First-principles data

## N dangling bond (backed by two Si) near the interface of SiO2 on Si3N4 (model 2), 0.9 Å into the amorphous Si3N4 from interface 2
HISS results
remark: one site in one model; the same calculation in HSE06 missed its lab check
transition level above valence band of amorphous Si3N4 (0/-1): 1.58 eV